Calculated properties

Sr4GeS5 in I4 was studied in GGA-PBEsol, where its elastic Debye temperature equals 311.2 K.
Within GGA-PBEsol, manganese vanadium oxide (Mn3V2O8) in P-1 is found to have an elastic Debye temperature of 349.7 K.
intermetallic Au4Cu in I4/mmm was studied in GGA-PBEsol, where its elastic Debye temperature equals 169.2 K.
Within GGA-PBEsol, RbBiIn2Cl6 in R3 is found to have an elastic Debye temperature of 82.78 K.
Within GGA-PBEsol, hafnium ruthenium titanium oxide (HfRu2TiO8) in Cmmm is found to have an elastic Debye temperature of 531.9 K.
Within HSE, intermetallic Ta2VCo2Ru in C2/m is found to have an elastic Debye temperature of 407.0 K.
intermetallic Sc2RuCo in P4/mmm was studied in r²SCAN, where its elastic Debye temperature equals 424.0 K.
Within PET-OMAD-S (machine-learned potential), zirconium nickel nitride (Zr3NiN) in Cmcm is found to have an elastic Debye temperature of 394.0 K.